{"formula": "Sc2BaSi2O8", "sg": "P-3", "xc": "SevenNet-l3i5 (machine-learned potential)", "V/N [A^3/atom]": 17.1}